Within PBE, wurtzite AlSb (No. 186) (+1.5% shear strain between [11-20] and [0001]) is found to have a theoretical band-gap energy of 0.92 eV. Measurements on unstrained AlSb (phase not stated) find a band gap of 1.6 eV (indirect, approximate absorption edge, optical absorption).
Within PBE0, rhombohedral Bi2FeLaO6 (No. 146) (at 20 GPa) is found to have a theoretical band-gap energy of 3.92 eV.